First-principles data

According to r2SCAN ΔSCF, Ge on Si's site next to Mg on Si's site in alpha-quartz SiO2 (P3221) (charge -2, atom: Mg with 4 O at 1.88 to 1.92 Å, part of the defect) (remark: such values missed their lab check, which had only other elements; the frozen core may make Mg's shifts 10 to 20% too large) has a Mg 2p core-level shift with respect to Mg_Si in the -2 charge state of 0.11 eV, an initial-state Mg 2p binding-energy shift with respect to the Mg_Si defect with charge -2 of 0.16 eV and a final-state relaxation contribution to the Mg 2p BE shift (reference: Mg on the Si sublattice at charge -2) of -0.05 eV.
At the ωB97M-V/SMD//B3LYP-D4 level, the aqueous reaction SiF2(NH2)(N(SiH3)2) + H3PO4 → SiF2(NH2)(OP(O)(OH)2) + SiH3(NHSiH3) (un-ionized molecules at 1 M in pure water, without explicit solvation) (remark: checked against only a few measurements) shows a ΔG of reaction (25 °C) of -27.3 kJ/mol and a reaction electronic energy of -20.5 kJ/mol.
According to ωB97X-D3(BJ), the reactant complex of the gas-phase silylation AlH(CH3)2 + Si2Cl6 → AlH(SiCl3)(CH3) + SiCl3CH3 (singlet) has a S − ΣS(free reactants) at 298 K, 1 bar of -165.6 J/(mol K), a length of the additional Al-Cl bond between the two reactants of 2.51 Å, an Al-Cl Mayer bond order (extra bond between the reactants) of 0.33 and a Hirshfeld charge of the first reactant fragment of -0.13 e.
At the r2SCAN-D4//ωB97X-D3(BJ) level, dissociative electron attachment to gas-phase CuH2 yielding CuH⁻ + H (remark: not checked against measurements; the double hybrid and the other functionals disagree) shows a 0 K thermochemical limit for the reaction of 1.03 eV.